Computed values

Formula	Space group	System	Method	Remark	Surface energy [J/m^2]
Sc3CP	Cmcm	(110) surface, 13.3 Å film	optPBE-vdW	doubtful: it includes the strain energy of another functional's geometry	1.8
Ba3Ga2Si4(110) surface	C2/m	7.9 Å thick	SOGGA	doubtful: it includes the strain energy of another functional's geometry	0.8
CsAlCl4(100) surface	Pnma	5.8 Å thick	r2SCAN+rVV10	-	0.1
K2PtSb2(010) surface	Cmcm	14.5 Å thick	GGA-PBEsol	-	0.2
FeCo4Ni(11-20) surface	P3m1	7.4 Å thick	PET-OMat-S (machine-learned potential)	-	2.5
Mg2CoSn(11-20) surface	P63/mmc	8.8 Å thick	r²SCAN	-	1.2
Sc2PAs	R-3m	(11-20) surface, 9.4 Å film	GGA-PBEsol	-	1.6
RaO(110) surface	Fm-3m	10.0 Å thick	HSE06	-	0.8
ordered MnAs0.5Sb0.5(11-20) surface	P-6m2	5.6 Å thick	HISS	doubtful: it includes the strain energy of another functional's geometry	0.9
Ti5NbCo6	Immm	(001) surface, 11.7 Å film	HSE06	doubtful: it includes the strain energy of another functional's geometry	2.7
SrRh2Bi2(100) surface	P21/m	9.6 Å thick	GGA-PBEsol	-	0.7
SrGaN(100) surface	P4/nmm	5.7 Å thick	mBEEF	doubtful: it includes the strain energy of another functional's geometry	1.0